Gd-doped polar orthorhombic Hf0.75Zr0.25O2 (Pca2₁) with Gd on 12.5% of cation sites and charge-compensating vacancies on 3.12% of O sites, stress-free, one SQS (Hf21Zr7Gd4O62), homogeneous switching, polar layers become spacers and spacers become polar / r2SCAN+rVV10 / mean travel of the anions relative to the cations: 0.466 Å / effective charge of an anion over its travel: -1.97 e
diamond-cubic Ge, Ir_Ge center, charge state q = 0, spin S = 1/2 / PBEsol (partly with r2SCAN force constants) + T-matrix (remark: not checked against measurements; leaves out scattering by the defect's spin or reorientation; from a small supercell, whose images affect the defect strongly; the host's gap nearly or wholly closes in this functional; sensitive to a small gap between the defect's levels) / lowest resonant phonon-scattering frequency (sharp or broad, from the scattering phase shifts): 1.5 THz
GaN(0001), with OH on three in four of the top Ga atoms and H2O on the rest, Si atom (in C3H9Si; bonded to 3 C, and to O of the surface) of reacted SiMe3Cl (split into C3H10OSi (with OH from the slab, with no bond to the surface) and Cl (on Ga)), coverage 0.95 per nm² / HSE06 ΔSCF on r2SCAN+rVV10 geometries (remark: its lab check passed, but had no case like this; the slab has an unscreened polarization field; the surface is metastable, as it has a lower form; the slab's own field lowers the top's lines by roughly 0.2 eV against the substrate's; other products may be lower) / core-level Si 2p3/2 binding energy (from the vacuum level of the adsorbate-free surface, calibrated to one measured line): 105.85 eV
Ru (P63/mmc), Ni-O pair (Ni on Ru's site and interstitial O), 96-site supercell, 2.83 Å apart, sharing 3 host neighbours, O beside 4 Ru / PBEsol on rescaled r2SCAN geometries (remark: not checked against measurements; may not be converged with the k-mesh) / binding energy (positive if they attract): -0.004 eV
uncovered (110) face of copper, Mo atom (in ClMoO2; bonded to 2 O and Cl, and to 2 Cu of the surface) of the adsorbed product of the step MoO2Cl2 → MoO2Cl* + Cl*, adsorbed at an areal density of 0.93/nm² / r2SCAN ΔSCF on r2SCAN+rVV10 geometries (remark: not checked against measurements; not fully relaxed in its magnetic state; the product may have lower forms; less sure for a transition metal in a compound) / core-level Mo 3d5/2 binding-energy shift (relative to Mo bonded to 2 O and 2 Cl in gaseous MoO2Cl2, after adding the adsorbate-free surface's work function): -6.11 eV / initial-state part of the Mo 3d5/2 shift (relative to Mo bonded to 2 O and 2 Cl in gaseous MoO2Cl2, after adding the adsorbate-free surface's work function): -2.12 eV / final-state (screening) part of the Mo 3d5/2 shift (relative to Mo bonded to 2 O and 2 Cl in gaseous MoO2Cl2, after adding the adsorbate-free surface's work function): -3.99 eV
α-cristobalite SiO2(101) with a single-silanol density of 4.9 nm⁻², band of the rock of CH3 bonded to N (the higher in wavenumber of 2 such; 3 modes per cell) at the reacting site after the step Hf-O-H* + Zr(NMe2)4 → Hf-O-Zr(NMe2)3* + HNMe2 (earlier: HfCl4 binds at O-H and loses Cl as HCl, then H2O replaces the grafted group's Cl with OH, releasing HCl (three times)), 1.6 nm² surface cell / r2SCAN+rVV10 (remark: not checked against measurements; the product may have lower forms) / infrared intensity (per cell, field normal to the surface): 30 km/mol
amorphous mixed oxide of indium, gallium and zinc in the atomic proportions 1:3:6, Ga atom (bonded to 5 O; to 4 O without the defect; 3.46 Å from the defect) at interstitial H (charge -1; as H on metal; nearest metals Zn at 1.7 Å, Zn at 1.9 Å, Zn at 2.0 Å, Zn at 3.1 Å and Zn at 3.4 Å) / LAK on r2SCAN geometries (remark: such values missed their lab check; a learned potential made the glass; usually not the lowest form at this charge; includes a lasting rearrangement of the glass) / quadrupole coupling C_Q of ⁷¹Ga: -14.3 MHz
Hf single atom on a free-standing 1H-MoSe2 monolayer with a single O-for-Se substitution in the top Se layer, at its energetically most favourable site / r2SCAN+rVV10 (remark: at its deepest site the atom has taken the place of one Mo, which it pushed off; a lower state that displaces an atom of the sheet isn't counted) / shortest Hf-Mo distance: 2.59 Å
the reaction SiHCl3* → SiHCl2* + Cl* on Co/Si-terminated CoSi(100) precovered with 1.3 iPr-amd per nm², 1.56 nm² cell, iPr-amd: N,N'-diisopropylacetamidinate / r2SCAN+rVV10//rev-vdW-DF2 (remark: the same calculation in rev-vdW-DF2 missed its lab check on clean surfaces' barriers; any barrier to entering the layer is left out; the saddle is mainly another motion than the bond's breaking; the slab's lower magnetic state isn't used) / energy of the transition state relative to the gas-phase reactant: -0.37 eV
first transition structure in the reaction where the OH⁻ anion cleaves the Si–N bond of Si(NH2)2(OH)–NHSiH3 (a molecular model of silicon nitride) in water, 2 further explicit waters, etchant at 1 mol/L, associative path; at this point: Si-O forms and H transfer / B3LYP-D4/C-PCM / Si-N distance (bond to the leaving group): 1.762 Å / magnitude of the imaginary frequency: 185 cm-1 / Si-O distance (forming bond): 2.434 Å / angle between the forming bond and the bond to the leaving group: 178 degrees
MoO2Br2(ads) on Br-precovered Mo(321) with an Br areal density of 6.3 × 10^14 cm⁻², supercell area of 1.11 nm² / rev-vdW-DF2 (remark: the layer rearranges into a higher form than its reference, and a lower one may exist) / shortest bond from adsorbate Mo to surface Mo: 2.61 Å / shortest bond from adsorbate Br to surface Mo: 2.62 Å / shortest bond from adsorbate O to surface Mo: 1.98 Å / longest Mo-Br bond length within the adsorbate: 2.83 Å / longest Mo-O bond length within the adsorbate: 2.02 Å
gaseous NbCl4(OMe2), name: tetrachloro(dimethyl ether)niobium / ωB97M-V//ωB97X-D3(BJ) (remark: not checked against measurements) / adiabatic ionization energy: 7.49 eV
single Ir adatom at an A-type step on Ir(111) with Al in every other edge site / transition-state theory on RPBE with r2SCAN+rVV10's prefactor (remark: the same calculation in r2SCAN+rVV10 missed its lab check on barriers; the adatom is metastable, as it's lower once it enters or rearranges the surface; the added element's arrangement is assumed) / rate per path of hopping on the terrace (25 °C): 1.6e+06 s⁻¹ / rate per path of hopping on the terrace (100 °C): 2.8e+07 s⁻¹ / rate per path of hopping on the terrace (250 °C): 7.4e+08 s⁻¹ / rate per path of hopping on the terrace (400 °C): 4.5e+09 s⁻¹
amorphous InGaZnO4 of low density (4.75 g/cm³), O atom (bonded to 2 In and 2 Ga; to 2 In and 1 Ga without the defect; 3.20 Å from the defect) at two interstitial H from a split H2 (charge 0; as one H on metal and a hydroxyl; the metals nearest to either H are In at 1.7 Å, Zn at 2.4 Å, Zn at 2.4 Å, In at 2.8 Å and Zn at 3.4 Å) / DFT-r2SCAN (remark: not checked against measurements; a learned potential made the glass; the structure isn't a minimum in HSE06; with the core hole its sign may differ) / initial-state O 1s binding-energy shift (relative to its element's mean in the defect-free film): 0.19 eV / initial-state O 1s binding-energy shift (relative to the same atom without the defect): 0.16 eV
SiH2I2 adsorbed on Si-terminated C54-TiSi2(111) precovered with 3.9 (Cp) per nm², 1.82 nm² cell / RPBE//rev-vdW-DF2 (remark: the same calculation in rev-vdW-DF2 missed its lab check on clean surfaces; an adsorbed state may be short-lived; it may split as it lands; a pose with a barely broken bond is lower; the layer has a lower arrangement that the search missed; the clean surface's cell may differ in width; it binds differently on the clean surface) / change in adsorption energy from the clean surface (positive if weaker): -0.07 eV
AlCl3 on Al/Ni-terminated NiAl(110) with preadsorbed acac (2.4 nm⁻²), 1.64 nm² cell, acac: acetylacetonate / RPBE//rev-vdW-DF2 (remark: the same calculation in rev-vdW-DF2 missed its lab check on clean surfaces; the clean surface's cell may differ in width) / change in adsorption energy from the clean surface (positive if weaker): 0.71 eV